LiF (lithium fluoride) (space group Fm-3m, no. 225) (in shear on (110) along [1-10], other stresses relaxed) was studied in DFT-r2SCAN (remark: past the first instability in r2SCAN), where its smallest lithium–fluorine separation at maximum stress between atoms that were neighbours at zero strain equals 1.86 Å and its max. Li-F interatomic distance at max. stress (zero-strain neighbor list) equals 2.41 Å.